Simulation summary

According to r2SCAN+U+rVV10, orthorhombic CrMnTeO₆ in P2₁2₁2, no. 18 has a mean atomic volume of 13 Å^3/atom. At the r2SCAN level, stannite CdCu₂SiTe₄ shows a mean atomic volume of 28 Å^3/atom.